Calculated properties

- gaseous Ti(NMe2)3(SMe), name: tris(dimethylamido)(methanethiolato)titanium: ωB97X-D3(BJ) shortest Ti–N bond length (central atom to ligand) 1.864 Å, maximum Ti–N distance (central atom to ligand) 1.878 Å, distance between Ti and S 2.339 Å, smallest N–Ti–N bond angle 108 °, widest N–Ti–N angle 111 °, smallest N–Ti–S bond angle 106 °